Task: estimate the PBEsol result for MgCd3In2Bi2 in Fmmm (remark: doubtful: the cell and its end members may not have kept one structure).
Answer: energy of mixing from Mg2InBi and Cd2InBi in the P4/mmm structure -7.155 meV/atom

Q: What does PBEsol give for MgCdInBi in Pmmm (remark: doubtful)?
A: The energy of mixing from Mg2InBi and Cd2InBi in the P4/mmm structure is -15.72 meV/atom.